HSE06 hybrid DFT predicts that the (100) face of Hf2TiCrN4 [I-4m2] (8.8 Å thin film) (remark: doubtful: it includes the strain energy of another functional's geometry) has a surface energy of 1.1 J/m². DFT (PBEsol) gives the (100) face of Be2Y2SiO7 [P-421m] (3.6 Å thin film) a surface energy of 1.4 J/m². DFT (PBEsol) predicts that the (100) surface of La2PtGa [P21/m] (5.7 Å film) has a surface energy of 0.8 J/m². HSE06 hybrid DFT predicts that the (010) face of Sc3RhGaAl2Sn2 [Amm2] (12.0 Å thin film) (remark: doubtful: it includes the strain energy of another functional's geometry) has a surface energy of 1.1 J/m². BLYP gives the (001) face of Mg2Ni4C [I41/amd] (16.8 Å thin film) (remark: doubtful: it includes the strain energy of another functional's geometry) a surface energy of 1.1 J/m². PET-MAD-S 1.6 (machine-learned potential) predicts that the (001) surface of PbF3 [Fm-3m] (13.5 Å film) has a surface energy of 0.2 J/m². DFT (PBEsol) gives the (010) face of Hf2MoPtSi2 [Pmn21] (13.4 Å thin film) a surface energy of 2.8 J/m². r2SCAN+SOC gives the (0001) face of Mo3InS3 [P63/m] (11.1 Å thin film) (remark: doubtful: it includes the strain energy of another functional's geometry) a surface energy of 1.0 J/m². PET-OMAD-S (machine-learned potential) predicts that the (001) face of silver sulphide (Ag2S) [P212121] (7.1 Å thin film) has a surface energy of 0.3 J/m². rigid-ion Morse (force field) gives the (001) face of magnesium titanate (MgTiO3) [P-1] (10.1 Å thin film) a surface energy of 0.9 J/m². WC predicts that the (100) face of Cs2RhF4Cl2 [I4/mmm] (6.9 Å thin film) (remark: doubtful: it includes the strain energy of another functional's geometry) has a surface energy of 0.2 J/m². DFT-LDA predicts that the (100) face of barium zincate (BaZnO2) [Pna21] (12.6 Å thin film) (remark: doubtful: it includes the strain energy of another functional's geometry) has a surface energy of 0.7 J/m².